LaSeO3F (space group P21/m), (010) face, 11.1-Å-thick slab | DFT (PBEsol) (remark: doubtful: the cells may differ in a second way, such as a distortion that only some of them made, so their differences needn't come from the stated change) | electron affinity: 2.59 eV
BeMgSe2 (space group I-42d), (110) face, 8.0-Å-thick slab | MS1 | electron affinity: 2.61 eV
HCdOF (space group Pmn21), (100) face, 12.1-Å-thick slab | DFT (PBEsol) | electron affinity: 4.35 eV
CsThS2F (space group P21/m), (100) surface, 7.9 Å film | SOGGA | electron affinity: 2.12 eV
Zn6Se5Te (space group P31m), (10-10) surface, 12.1 Å film | DFT-LDA | electron affinity: 4.23 eV
PbPdF6 (space group R-3m), (11-20) face, 3.7-Å-thick slab | r2SCAN meta-GGA | electron affinity: 6.55 eV
ZnCaO2 (space group P3121), (10-10) face, 6.3-Å-thick slab | r²SCAN+D3(BJ) | electron affinity: 2.14 eV
Al2GaPAs2 (space group Imm2), (010) surface, 5.9 Å film | HSE06@PBE | electron affinity: 4.62 eV
CuBSe2 (space group Pna21), (010) surface, 3.7 Å film | N12-SX | electron affinity: 3.46 eV
tetragonal YOCl (space group P4/nmm), (100) surface, 5.8 Å film | optB88-vdW | electron affinity: 2.22 eV
ZnBeMgTe3 (space group P3m1), (11-20) face, 10.6-Å-thick slab | r2SCAN meta-GGA | electron affinity: 3.25 eV
Pb3SeTe2 (space group P4/nmm), (100) face, 11.3-Å-thick slab | DFT (PBEsol) | electron affinity: 4.20 eV
Pb3SnSe2Te2 (space group Cm), (010) surface, 8.8 Å film | HISS | electron affinity: 3.60 eV
GaIn4As2Sb3 (space group Imm2), (010) face, 8.9-Å-thick slab | HISS | electron affinity: 4.06 eV
Ba2MgAsSb, (100) film, about 10 Å thick (on the ordered crystal's own axes), with Sr for the outermost Ba | r2SCAN meta-GGA | electron affinity: 2.67 eV
tetragonal thallium monosulfide (space group I4/mcm), (100) face, 7.7-Å-thick slab | r2SCAN meta-GGA | electron affinity: 4.36 eV